First-principles data

We ran r2SCAN meta-GGA on a two-dimensional structure of BiSbSeTe₂ and found that its electron affinity χ is 4.42 eV.

We ran r2SCAN+D3(BJ) on GaAlSe₃ [#9] (remark: doubtful: it includes the strain energy of another functional's geometry) and found that its ΔH_f is -0.84 eV atom⁻¹.

When AlIn₂NP₂ [#6] is calculated with PBE0, the computed E_g is 1.18 eV.

We ran SevenNet-l3i5 (machine-learned potential) on the (11-20) surface of TiCrC2 [R-3m] (8.8 Å film) and found that its E_surf is 2.48 J m-2.

When a (112̄0) slab of rhombohedral cadmium metastannate (film thickness 11.0 Å) is calculated with revPBE, the ionization potential (IP) is 6.44 eV.

When ordered Hf₀.₅Zr₀.₅O₂ [#115] is calculated with DFT (PBEsol), the a-axis lattice constant is 3.569 angstrom and the c is 5.154 angstrom.

We ran DFT-LDA on antiperovskite Sc3AlC [Pm-3m] and found that its density of electronic states g(E) within roughly 0.4 eV on either side of the Fermi level is 0.484 states/eV per atom.

We ran DFT (PBEsol) on a (100) slab of Ga₂AlNP₂ [#44] (film thickness 5.4 Å) and found that its ionization potential (IP) is 4.99 eV.

When a (112̄0) slab of Tl₂CO [#156] (film thickness 7.7 Å) is calculated with DFT-LDA, the density of electronic states g(E) within roughly 0.2 eV on either side of the Fermi level is 0.269 states/eV per atom.

When a (112̄0) slab of MgCdZn₂S₄ [#156] (film thickness 7.8 Å) is calculated with DFT (PBE), the ionization potential (IP) is 6.29 eV.

We ran DFT (PBEsol) on TaMnAl₁₀ [#149] and found that its density of electronic states g(E) within roughly 0.4 eV on either side of the Fermi level is 0.284 states/eV per atom.

We ran rev-vdW-DF2 on a two-dimensional structure of chromium antimony trisulfide [#156] (N = 2 layers) and found that its cleavage energy is 0.33 J m-2.